Computed values

PET-OMat-S (machine-learned potential) gives Ti5Ni2Si2Ge2 (P3m1) a mean atomic volume of 15 Å³/atom.